DFT results

Crystal & System & Functional & Remark & Segregation energy at the most favorable site relative to the corresponding bulk MoSi$_{2}$ site, negative if segregating [eV] \\
\hline
interstitial O at the (112)[1-10] symmetric tilt grain boundary in C11b MoSi2 & 1.22 solute atoms per nm² & RPBE & not checked against measurements & -1.64 \\